Computed values

Within LAK on r2SCAN geometries, an In atom (bonded to 5 O at 2.02 to 2.35 Å) in amorphous InGaZnO4 of low density (5.24 g/cm³) (defect-free, quenched sample 5) (remark: such values missed their lab check, which had only other elements; a learned potential made the glass) is found to have an indium-115 quadrupolar coupling C_Q of 229 MHz.